Calculated properties

Cu_6 cluster on monolayer MoS2, most favorable adsorption geometry found, cluster unreacted with the surface / r²SCAN+rVV10 (remark: this method missed its lab check) / energy per atom to break the cluster up completely into isolated adatoms on the surface 0.91 eV / detachment energy of one atom to an isolated adatom 1.76 eV / ΔE per atom relative to bulk metal 1.44 eV / binding energy per atom relative to free atoms (positive = bound) 2.69 eV / fragmentation energy into adsorbed clusters of 4 and 2 atoms 2.44 eV / fragmentation energy into adsorbed clusters of 3 and 3 atoms 2.66 eV
Cu2O (space group Pn-3m), interstitial Cl / HSE / nearest-neighbour distance dNN of Cl (neighbour: Cu), charge 0 2.25 Å / nearest-neighbour distance dNN of Cl (neighbour: Cu), charge -1 2.38 Å
amorphous Si3N4 with surface densities of 4.3 NH2 and 4.3 NH per nm², reaction N-H* + Ru(EtCp)(dmpd) → N-Ru(dmpd)* + EtCpH (Ru(EtCp)(dmpd) = (2,4-dimethylpentadienyl)(ethylcyclopentadienyl)ruthenium) at a full inhibitor layer of butanal (bound by butanal → C4H8O*; 0.9 per nm²), A = 1.16 nm² per cell / HSE06-D3(BJ)//r²SCAN+rVV10 (remark: not checked against measurements; crowded by its periodic images; its edge-sharing tetrahedra may be unusually reactive; one patch of a glass that a learned potential made; the slab has a lower form) / surface reaction barrier starting from the adsorbed state 2.33 eV
non-crystalline HfO2 carrying 6.7 OH per nm² of surface, surface Hf atom (bonded to 7 O, and to F of the adsorbate; 3.7 Å below the adsorbate-free surface's top heavy atom) beside intact adsorbed ClF3, at a coverage of 0.84/nm² / r²SCAN on r²SCAN+rVV10 geometries (remark: one small patch, and a learned potential made the glass; at best metastable, as a reacted form is lower) / net Bader charge of the hafnium atom in the ground state 2.67 e / Bader charge on core-ionised Hf, counting the hole's positive charge 2.81 e
4H-SiC, Mg_Si defect, lowest-energy configuration for each charge state / DD-r²SCAN (remark: not checked against measurements) / relaxation volume of the defect with charge 0 7.5 Å^3 / slope of the defect formation energy versus biaxial strain in the (001) plane (tensile positive) for charge state 0 -153 meV/% / strain derivative of the defect formation energy under uniaxial tension along [100], charge state 0 -61 meV/%
gaseous Zn(OH)(hfac), name: (hexafluoroacetylacetonato)(hydroxo)zinc / ωB97X-D3(BJ) / zero-point energy 2.208 eV
1T-Nb2CS2 (space group P-3m1), r2SCAN structure / r²SCAN (remark: without dispersion, so weakly bound layers or chains may lie too far apart) / specific Sharvin conductance, (0001) plane 0.0819 ×10¹⁵ S/m² / specific Sharvin conductance, (10-10) plane 0.469 ×10¹⁵ S/m² / specific Sharvin conductance, (11-20) plane 0.478 ×10¹⁵ S/m² / specific Sharvin conductance, (10-11) plane 0.449 ×10¹⁵ S/m²
hydrogen interstitial (H_i) in amorphous In-Zn oxide with In:Zn = 1:1, EF at the CBM, referenced to ½H2 / HSE (remark: a learned potential made the glass; not checked against measurements) / standard deviation of the formation energy over sites, charge state +1 0.18 eV
Co(0001) surface with a full monolayer of hydrogen adsorbed at fcc sites, H2 adsorbed, A = 0.84 nm² per cell / r²SCAN+rVV10 / closest H···Co contact, H of the molecule to Co of the surface 3.31 Å / Q_Bader(adsorbate) -0.01 e
gaseous Ru(acac)(CO), name: (acetylacetonato)(carbonyl)ruthenium / PBE0-D3(BJ)//ωB97X-D3(BJ) (remark: not checked against measurements) / vertical ionization potential 7.44 eV / IE_ad 7.12 eV / electron affinity at the fixed neutral geometry 0.98 eV
WO3 (space group P21/c), S on O's site, on the 4e site with 2 W neighbours at a mean 1.97 Å, in the growth that favours it most, with chemical potentials relative to the elements of 0 eV for S and -2.18 eV for O / r²SCAN with HSE06 band edges (remark: a lower state may be missing; an unsure finite-size correction; not checked against measurements) / E_form at the VBM (q = +6) -11.74 eV
polar orthorhombic (Pca21) Hf0.5Zr0.5O2 with Ti on 6.25% of the cation sites, (111) film at -3% biaxial strain, one quasi-random Hf15Zr15Ti2O64 cell, lowest unconstrained path found for polarization reversal in 32 formula units / HSE06 on r²SCAN+rVV10 geometries / calculated E_gap (at the transition state) 4.81 eV
aqueous-phase reaction of HF plus H3PO4 with the low-k SiCOH model cluster Si(OSiH3)2(CH3)–OSiH3 that breaks the Si–O bond, associative route in 1 M pre-associated etchant with 3 extra explicit solvent waters / ωB97M-V/SMD//B3LYP-D4 (remark: this method missed its lab check) / free energy of the pre-reaction complex with respect to the isolated reactants at 25 °C 31.7 kJ/mol / ΔG at 25 °C from the separated reactants to the first transition state (Si–F bond formation with hydrogen transfer) 74.4 kJ/mol / ΔG(INT1, adduct) at 25 °C relative to separated reactants 66.6 kJ/mol / relative free energy at 25 °C of the adduct formed as the second intermediate, with the sum of the isolated reactants set to zero 51.3 kJ/mol / ΔG‡ for Si-O bond cleavage via TS3 measured from the separated reactants at 25 °C 52.6 kJ/mol / G_rel of the product complex (25 °C, reference: infinitely separated reactants) 22.7 kJ/mol
an antiparallel bilayer of HfS2 on GaS sliding from AbbA BaC to AbbA CbA stacking, sites lettered from the bottom, anions in capitals, strained to a common lattice / r²SCAN+rVV10 (remark: not checked against measurements) / lattice parameter a 3.600 Å / ε_biax(GaS layer) 0.67 % / ε_biax(HfS2 layer) -0.74 % / change in the electrostatic potential step (top vacuum minus bottom vacuum) -20.6 mV / switchable P_2D (half the absolute change in vertical dipole per area) 0.091 pC/m / interlayer binding energy (in AbbA CbA stacking) 16.45 meV/Å²
N(Ga)2(Al) dangling-bond defect near the interfaces of SiO2 with the polar faces of Al0.25Ga0.75N, 0.8 Å into the Al0.25Ga0.75N from interface 2, the N face, (000-1), of Al0.25Ga0.75N against SiO2, total charge 0, reaction: N• + H2 → N-H + H / RPBE (remark: one path at one site in one model; the start is hardly a minimum; the reactants have a lower arrangement; not checked against measurements) / forward barrier height 0.00 eV / reaction energy, ΔE -0.62 eV
wurtzite CoO(0001) with 5.7 bridging OH per nm² (a model of cobalt's native oxide) versus methylated amorphous SiO2 (a model of SiOCH), with 2.8 Si-CH3 and 1.4 OH per nm², initial uptake of bis(ethylcyclopentadienyl)ruthenium after the inhibitor acetylacetone (enol) (100 Pa; a layer with a one-molecule gap in each cell wherever it stays), precursor pressure of 10 Pa / transition-state theory on HSE06-D3(BJ)//r²SCAN+rVV10 (no better than guessing on published processes) (remark: r2SCAN+rVV10 missed its lab check on sticking probabilities; first steps on ideal surfaces, not a film's selectivity; one patch of a glass that a learned potential made; the limits are for a further step that takes 1 s or no time; the slab may have a lower form; this approach missed its lab check on selectivity; uptake on SiOCH may be too high; uptake on oxidised Co is rough) / lower-bound log₁₀ uptake-rate ratio, oxidised Co/SiOCH, at 150 °C 4.7 / upper limit of log10 of the uptake rate on oxidised Co over that on SiOCH at 150 °C 8.1
gaseous W(OH)2, name: dihydroxotungsten / ωB97X-D3(BJ) (remark: a ground state's spin is unsure) / zero-point energy 0.720 eV / min. harmonic vib. freq. 74 cm^-1 / largest harmonic wavenumber 4011 cm^-1
H3PO4-mediated Si–O bond hydrolysis in SiF3–OSiH3 (SiO2 cluster model) in water, 3 extra explicit H2O, [etchant] = 1 M, associative pathway / DLPNO-CCSD(T)/CBS//B3LYP-D4 plus ωB97M-V/SMD solvation (remark: this method missed its lab check) / free energy of the pre-reaction complex with respect to the isolated reactants at 25 °C 28.3 kJ/mol / ΔG_TS1 relative to the sum of the isolated reactants (Si–O bond making, T = 25 °C) 50.0 kJ/mol / ΔG(INT1, adduct) at 25 °C relative to separated reactants 33.9 kJ/mol / relative free energy at 25 °C of the adduct formed as the second intermediate, with the sum of the isolated reactants set to zero 43.4 kJ/mol / Gibbs free energy of the third intermediate (adduct) relative to the separated reactants at 25 °C 41.2 kJ/mol / ΔG‡ of TS4 (Si–O bond scission) measured from the separated reactants at 25 °C 58.5 kJ/mol
polar dissociation of an isolated SiHFBrI molecule to SiHFI⁺ and Br⁻ by electron impact / r²SCAN-D4//ωB97X-D3(BJ) (remark: not checked against measurements) / thermochemical threshold Eth(0 K) 8.45 eV
Heusler LiRhGa2, single-crystalline, specularity parameter p = 0, average over crystal orientations / PBEsol + a Boltzmann size-effect model (remark: not checked against measurements; its bulk resistivity comes from a calculation that missed its lab check) / line resistivity at 295 K (5 nm CD, aspect ratio 1) 31.2 μΩ-cm / line resistivity at 295 K (10 nm CD, aspect ratio 1) 23.3 μΩ-cm / line resistivity at 295 K (20 nm CD, aspect ratio 1) 19.5 μΩ-cm / line resistivity at 295 K (50 nm CD, aspect ratio 1) 17.4 μΩ-cm
non-crystalline SiO2 with 4.1 surface OH groups per square nanometer, bis(acetylacetonato)dicarbonylruthenium adsorbed on a full inhibitor layer of acetic acid (bound by AcOH + OH* → C2H3O2* + H2O; 3.4 per nm²), less one molecule per cell,, A = 1.45 nm² per cell / optB88-vdW//r²SCAN+rVV10 (remark: not checked against measurements; one patch of a glass that a learned potential made; the slab has a lower form) / molecular E_ads, negative for exothermic adsorption -1.28 eV
a free-standing (010) film of 12 cation layers cut from monoclinic (P21/c) Hf0.5Zr0.5O2, Hf and Zr in alternate planes, bare / r²SCAN+rVV10 (remark: not checked against measurements) / avg. cation Bader charge, cation layer no. 7 from higher-vacuum-level surface 2.66 e / avg. cation Bader charge, cation layer no. 8 from higher-vacuum-level surface 2.66 e / avg. cation Bader charge, cation layer no. 9 from higher-vacuum-level surface 2.66 e / avg. cation Bader charge, cation layer no. 10 from higher-vacuum-level surface 2.66 e / avg. cation Bader charge, cation layer no. 11 from higher-vacuum-level surface 2.65 e / avg. cation Bader charge, cation layer no. 12 from higher-vacuum-level surface 2.62 e
isolated neutral Br–Hg atom pair, lowest state found, head-on (180° c.m. scattering), c.m. energies / scalar-relativistic LDA (remark: not checked against measurements) / distance of closest approach at 1 eV 1.987 Å / distance of closest approach at 3 eV 1.877 Å / distance of closest approach at 10 eV 1.683 Å / distance of closest approach at 30 eV 1.456 Å / distance of closest approach at 100 eV 1.185 Å / distance of closest approach at 300 eV 0.948 Å
beryllium-doped InP (F-43m) with a dopant concentration of 7.3×10²⁰ atoms/cm³ (3.7% of the indium replaced), periodically repeated neutral impurity, at the pure host's r2SCAN+rVV10 lattice constants, SOC not included / TASK on r²SCAN geometries (remark: not checked against measurements) / depth of EF below the valence-band edge for rigid undoped-host bands with the same hole count 0.205 eV / D(EF) for rigid bands of the pure host at matched hole density 5.5e+21 per eV per cm³
CHCHCHCHCHCH on Rh(111) / rev-vdW-DF2 / net QTAIM charge on the adsorbate -0.39 e / adsorption-induced work function shift Δφ for a surface area of 1.01 nm² per adsorbate -0.97 eV / ω_max of the adsorbate (harmonic) 3042 cm^-1
gas-phase oxidative addition of H2 to Rh(acac) to form RhH2(acac), acac: acetylacetonate / PBE0-D3(BJ)//ωB97X-D3(BJ) (remark: the same calculation in ωB97M-V missed its lab check on activation energies; a ground state's spin is unsure) / TS enthalpy at 298 K vs. separated reactants (triplet path, step 2 of 2) -37.4 kJ/mol
Lu/Ta co-substituted Pca2₁ HfO2 (Lu on 12.5% of cation sites, Ta on 12.5% of cation sites), σ = 0, single SQS configuration, Hf24Lu4Ta4O64 / r²SCAN+rVV10 (remark: not checked against measurements) / a-axis lattice parameter 5.235 Å / b lattice parameter 5.025 Å / c-axis lattice parameter 5.053 Å
wurtzite AlN (space group P63mc, hexagonal), V_Al defect, μ_tot(q = 0) = 3 μB, μ_tot(q = -1) = 2 μB / DD-r²SCAN (remark: such values missed their lab check) / classical (Franck-Condon) emission energy for radiative electron capture at charge 0 3.43 eV / E_abs for electron photoemission to the conduction band from q = -1 (vertical) 4.85 eV / vertical optical emission energy, defect to valence band, charge -1 before capture 1.80 eV / vertical optical transition energy for hole ionization at q = 0 3.22 eV
Ru(0001) surface with a monolayer of hydrogen adsorbed at fcc hollow sites, C atom (in C9H24NO3Si, which has no bond to the surface; bonded to 2 H, O and C; 3.9 Å above the adsorbate-free surface's top heavy atom) of reacted (3-aminopropyl)triethoxysilane (turned into C9H24NO3Si (with H from the slab, with no bond to the surface)), at a coverage of 0.63/nm² / RPBE ΔSCF on r²SCAN+rVV10 geometries (remark: its lab check passed, but had no case like this; other products may be lower; the hole is probably overscreened in this small cell) / C 1s core-level binding energy (CLBE, Fermi-level reference, aligned to one measured peak) 286.69 eV
rutile TiO2 with 2 Ga for Ti and 1 O vacancy in 8 formula units, lowest arrangement found, (101) film clamped to the lattice of RuO2, space group P1, the ideal rutile cell's axes, single domain at 0 K and fixed strain / r²SCAN+rVV10 with PBEsol's Born charges and ε∞ (remark: this method missed its lab check; for one orientation of the dopants; r2SCAN+rVV10 missed a lab check of how strain shifts anatase's soft mode; undoped rutile TiO2 comes out much too soft) / out-of-plane polarization change ΔP⊥ under a field of 1 MV/cm applied in the softer sense 6.86 μC/cm² / out-of-plane energy storage density at 1 MV/cm (softer polarity) 3.47 J/cm³
coherently strained Re on Au(100), 1 monolayer / r²SCAN+rVV10 / work function Φ 5.34 eV / shortest distance between the first layer and substrate Au atoms 2.76 Å / Bader charge per atom in the first layer 0.29 e / top-layer spin magnetic moment per atom (Hirshfeld, absolute value) 0.90 μB / d-band center of the topmost atomic layer (EF = 0) -0.84 eV
otherwise Cl-passivated Si(001)-(2 × 1) surface, reaction SiHCl3(g) → SiCl3* + H* (dissociative adsorption) at the two atoms of one dimer (bare Si and bare Si), in-plane supercell area of 2.36 nm² / r²SCAN+rVV10 (remark: its k-points omit Γ, so the gap may be too wide) / highest occupied level of the slab relative to the vacuum level before the reaction -6.06 eV / energy of the slab's lowest unoccupied state relative to the vacuum level before reaction -4.90 eV